Simulation summary

compound & space group & system & theory & remark & result \\
\hline
MgZnSSe & No. 186 & neutral vacant S site, supercell size: 32 atoms & MS1 & - & calculated largest energy gap near the Fermi level 2.280 eV; calculated HOMO-LUMO gap 2.280 eV \\
SrSn2Se3 & P-3m1 & - & OFR2 & - & directional harmonic mean hole mass ⟨1/m$_{h}$*⟩⁻¹ 0.202 m_e \\
In4AlGa3N2As6 & Cm & - & DFT (r2SCAN) & - & calculated band gap 0.00 eV \\
SeO$_{2}$ (selenium dioxide) & No. 19 & In replacing Se, site fraction 1/8 & DFT (LDA) & - & total magnetic moment per cell 1 Bohr magnetons; maximum atom-resolved spin moment 0.239 Bohr magnetons \\
BaAg2HfSe4 & I222 & - & sX-LDA & - & calculated band gap 1.47 eV \\
intermetallic BaLaAu$_{2}$Sn$_{2}$(11$\bar{2}$0) & No. 164 & film 7.2 angstroms in thickness & DFT (PBEsol) & - & γ$_{surf}$ 0.94 J m⁻² \\
intermetallic Ag$_{6}$CuPt$_{7}$ & No. 38 & - & MACE-MPA-0 (machine-learned potential) & - & mean atomic volume 16.2 Å³ per atom \\
Sr$_{2}$AuSb (strontium gold antimonide) & No. 225 & - & HISS+SOC & - & calculated band gap 0.78 eV \\
Zr4Ta2SiC4 & C2/m & - & MACE-MPA-0 (machine-learned potential) & - & speed of sound (shear waves, polycrystal) 3.483 km s⁻¹; Debye temperature from elastic constants 473.8 K \\
TaTi3V6W2 & R3m & - & HSE12s & - & calculated band gap 0.00 eV \\
HfMoSn2Se8 & - & Bi substituting for Sn in a sheet, 1 in 6 & PET-MAD-S 1.6 (machine-learned potential) & doubtful: the cells may differ in a second way, such as a distortion that only some of them made, so their differences needn't come from the stated change & energy of substitution 0.40 eV \\
BiSeBr & P3m1 & sheet, 2 layers & r2SCAN+D3(BJ) & - & energy of cleavage 0.26 J m⁻² \\
InSb$_{3}$SeTe$_{5}$ & No. 160 & - & rev-vdW-DF2 & - & electronic DOS in a window of about ±0.4 eV centered on the Fermi energy 0.176 states/eV per atom \\
Hf$_{4}$Ni$_{4}$Al$_{2}$SbAs & No. 82 & - & hybrid DFT (HSE06) & - & polycrystalline shear modulus in the Voigt-Reuss-Hill approximation 86.97 GPa; Hill-averaged Young's modulus 216.7 GPa; ΔE$_{mix}$ vs. I$\bar{4}$2d Hf$_{2}$Ni$_{2}$AlSb and I$\bar{4}$2d Hf$_{2}$Ni$_{2}$AlAs 8.069 meV/atom; Poisson's ratio (Voigt–Reuss–Hill average) 0.246; longitudinal sound speed in the polycrystalline material 5.180 km s⁻¹; speed of sound (shear waves, polycrystal) 3.007 km s⁻¹ \\
La3Au4Sn2 & C2/m & (010) surface, 9.4 Å film & HSE03 & - & calculated band gap 0.00 eV \\
RbGeSbBr6 & P312 & (11-20) surface, 10.8 Å film & HLE16 & - & EA 5.33 eV \\